Calculated properties

transition-state theory on HSE06-D3(BJ)//r²SCAN+rVV10 (no better than guessing on published processes) predicts that the initial uptake of tricarbonyl(trimethylenemethane)ruthenium after the inhibitor acetic acid (100 Pa; a full layer wherever it stays) on MoO3 (amorphous, OH: 4.1 nm⁻², Mo native oxide model) vs SiO2 (amorphous, OH: 4.1 nm⁻²) (precursor at 10 Pa) (remark: r2SCAN+rVV10 missed its lab check on sticking probabilities; first steps on ideal surfaces, not a film's selectivity; one patch of a glass that a learned potential made; the reference surface relaxed to a lower form; the slab has a lower form; this approach missed its lab check on selectivity; uptake on SiO2 may be too high; uptake on oxidised Mo is rough) has a log₁₀ of the uptake-rate ratio of oxidized Mo to SiO2 at 150 °C of 2.8 and a log₁₀ of the uptake-rate ratio of oxidized Mo to SiO2 at 250 °C of 2.5.